Calculated properties

Within r2SCAN+SOC, ZrCuSi2 (P4/nmm) is found to have a density of states within about 0.2 eV of the Fermi level of 0.390 states/eV per atom. RuPtRhAl3 (Amm2) was studied in HSE06, where its density of states within about 0.2 eV of the Fermi level equals 0.252 states/eV per atom. Y2ZnIn (P4/mmm) ([001] axis strained uniaxially by +2.4%) was studied in WC, where its density of states within about 0.2 eV of the Fermi level equals 0.768 states/eV per atom and its mean Fermi velocity equals 3.179 10⁵ m/s. Within AM05, BaCuSn (P-6m2) is found to have a density of states within about 0.2 eV of the Fermi level of 0.797 states/eV per atom and a mean Fermi velocity of 3.877 10⁵ m/s.